TaInO4 in Cmcm, -2.4% biaxial strain in the (001) plane, other dimensions held / optB88-vdW / electron band mass 0.59 m0
Y2O2Te in I4/mmm, +1% biaxial strain in the (110) plane / rSCAN (remark: doubtful) / electron band mass 1.67 m0
C4H8N3O4As in P1 / LDA (remark: doubtful) / electron band mass 4.90 m0
Al5InP6 in C222 / PBEsol (remark: doubtful) / electron band mass 0.33 m0